Calculated properties

Compound	Space group	Theory	Remark	Result
Au$_2$PtNb$_2$	Immm	r2SCAN	-	elastic constant C$_{11}$ 317 GPa; elastic constant C$_{12}$ 175 GPa; elastic constant C$_{13}$ 105 GPa; elastic constant C$_{22}$ 318 GPa; elastic constant C$_{23}$ 161 GPa; elastic constant C$_{33}$ 334 GPa
Pd2VTe4	C2/m	r2SCAN	-	density of states at the Fermi level 0.55 per eV per atom
Ni$_3$Co$_4$V$_2$	C2/m	r2SCAN	-	shear modulus 91.0 GPa; elastic modulus (E) 237 GPa; Poisson's ratio (μ) 0.30; density ρ 8.59 g cm⁻³; B 199 GPa; elastic anisotropy (universal index) 2.1
Tl (thallium)	Fm$\bar{3}$m	r2SCAN	-	small-sphere absorption in water over the 400–700 nm range 12 μm²/μm³; small-sphere absorption in water over the 700–1350 nm range 2.0 μm²/μm³
Mg$_2$Ca$_6$P	Fm$\bar{3}$m	r2SCAN	-	ω$_p$ 3.00 eV; v$_F$,rms 3.98 ×10⁵ m/s; product of electrical resistivity ρ and carrier mean free path λ 23.4 ×10⁻¹⁶ Ω m²; spin polarization P of the electric current -7 %
GaNiMg$_2$Ba	P4/mmm	r2SCAN	-	unscreened free-electron (Drude) plasma energy 2.59 eV; unscreened plasma energy (minimum over polarisation directions) 2.49 eV; lowest plasmon energy 10.80 eV; solar absorptivity of the opaque material 51 %; VLT (10 nm film) 19 %; spectral width of the indefinite-permittivity range 0.00 eV
NbNi5	F-43m	r2SCAN	-	calculated energy gap 0.00 eV
Y4CoRu	C2/c	r2SCAN	-	d$_{NN}$(Y–Co) 2.77 Å; d$_{NN}$(Y–Ru) 2.81 Å
Bi$_5$Sn$_4$Ba$_2$	C2/m	r2SCAN+rVV10	-	calculated band-gap energy (incl. SOC) 0.00 eV
AuNbHf	P4/nmm	r2SCAN	-	unscreened free-electron (Drude) plasma energy 4.69 eV; unscreened plasma energy (minimum over polarisation directions) 3.71 eV; lowest plasmon energy 12.21 eV; solar absorptivity of the opaque material 45 %; VLT (10 nm film) 22 %; spectral width of the indefinite-permittivity range 0.00 eV
Cu(BF$_4$)$_2$ (copper fluoroborate)	C2/m	r2SCAN+rVV10	-	shear modulus 9.6 GPa; elastic modulus (E) 24.5 GPa; Poisson's ratio (μ) 0.28; density ρ 3.14 g cm⁻³; B 14.6 GPa; elastic anisotropy (universal index) 3.0
Cu$_2$Pt$_7$	P$\bar{3}$1m	r2SCAN	-	total DOS at the Fermi energy calculated with SOC 0.91 per eV per atom; cohesive energy per atom with spin-orbit coupling (SOC) 4.96 eV/atom
Ni$_7$TiSb$_2$As$_2$	I4/mmm	r2SCAN	-	ρλ figure of merit along the worst transport axis 99.3 ×10⁻¹⁶ Ω m²
ScPd4Zn5	P4/mmm	r2SCAN	elastically unstable	density ρ 8.97 g cm⁻³
IrNaRb$_2$H$_6$	Fm$\bar{3}$m	r2SCAN	-	electron effective mass m$_n$* (density of states) 1.2 m₀; conduction band effective density of states N$_c$ at 300 K 3.1e+19 cm^-3; energy separation to the next conduction band 2.89 eV; hole effective mass m$_h$* 49 m₀; hole density-of-states effective mass 48 m₀; effective density of states at the valence band edge at 300 K 8.4e+21 cm^-3
PdSO$_3$ (palladium sulfite)	C2/m	r2SCAN+rVV10	-	Pd 4d orbital occupancy per atom 8.6; mean energy of the filled palladium 4d states measured from the valence band edge -2.03 eV; S 3p orbital occupancy per atom 2.1; mean energy of the filled sulfur 3p states measured from the valence band edge -6.25 eV; O 2p orbital occupancy per atom 4.8; mean energy of the filled oxygen 2p states measured from the valence band edge -5.03 eV
Pt$_2$La$_2$Sr	P4/mbm	r2SCAN	-	La quadrupolar coupling constant C$_Q$ (absolute value) 44.2 MHz; maximum lanthanum nuclear quadrupole resonance (NQR) frequency 9.37 MHz
Al$_7$ZnLa$_2$	P4mm	r2SCAN	-	Al 3p orbital occupancy per atom 2.2; Al 3p-band center vs. E$_F$ (occupied states) -3.43 eV
InZr$_2$	P6$_3$/mmc	r2SCAN	metallic, and in good metals electrons carry most of the heat	Wiedemann–Franz estimate of κ$_e$ at T = 300 K 12 W/(m·K); B/G ratio 2.07; longitudinal sound velocity 4.83 km s⁻¹; transverse wave speed c$_T$ 2.62 km s⁻¹; Debye velocity 2.92 km s⁻¹; Debye temperature 309 K; minimum lattice thermal conductivity κ$_{min}$ 0.71 W/(m·K)
Cu$_9$P$_8$O$_{32}$	P$\bar{1}$	r2SCAN	-	total magnetic moment per atom 0.06 μB/atom
YTaON2	Pnma	r2SCAN shifted to the HSE06 gap	-	calculated energy difference ΔE (absorption onset minus band gap) 0.03 eV; lowest photon energy with direct absorption coefficient α$_{dir}$ ≥ 10 μm⁻¹ 2.70 eV; α at 589 nm (direct transitions only) 0.47 per μm; photovoltaic efficiency limit of a 0.5 μm film from direct optical transitions 19.7 %
PuPb$_2$O$_5$	C2/m	r2SCAN+U	-	formation energy -1.98 eV/atom
Zn$_3$Au$_2$Rh$_2$	R$\bar{3}$m	r2SCAN	-	reflectance at 450 nm 57 %; reflectance at 550 nm 58 %; reflectance at 633 nm 60 %; reflectance at 650 nm 60 %
PtPd$_3$Ca$_2$	R$\bar{3}$m	r2SCAN	-	Pd quadrupolar coupling constant C$_Q$ (absolute value) 173 MHz; maximum palladium nuclear quadrupole resonance (NQR) frequency 51.7 MHz